compound & system & method & remark & result \\
\hline
amorphous Ta₅₀N₃₂O₁₈ with one Ta atom replaced by Cu & site-averaged & PBEsol on r²SCAN geometries & not checked against measurements; a learned potential made the glass; only 2 sites gave a value; sites were chosen for an easy hop of the host's atom & ΔE‡ for the hop into a neighboring Ta vacancy 1.00 eV; ΔE_a vs Ta self-diffusion, vacancy hop (barrier difference − binding) -0.91 eV \\
amorphous Ta₄N₅ with one Ta atom replaced by Ag & site-averaged & RPBE on r²SCAN geometries & not checked against measurements; a learned potential made the glass; only 1 site gave a value; sites were chosen for an easy hop of the host's atom & ΔE‡ for the hop into a neighboring Ta vacancy 1.18 eV \\